Calculated properties

* hexagonal GaInO₃ (space group No. 194): an independent-particle absorption spectrum (r²SCAN, shifted to HSE06's gap) optical anisotropy Δn (589 nm) 0.013, RI at 589 nm 1.98, computed offset of the absorption edge above Eg 0.26 eV